Computed values

rev-vdW-DF2 gives the Ru(0001) slab with a single Co-for-Ru substitution at 2.1 Å depth (remark: its moment differs between functionals, so its structure may too) a change in the slab's magnetic moment of 0.9 μB.